Computed values

PtAl₂ (space group Fm-3m), Co replacing Al (Co(Al)) by r²SCAN (remark: not checked against measurements) → dissolution energy of Co with elemental bulk Co and Al as reference states 1.83 eV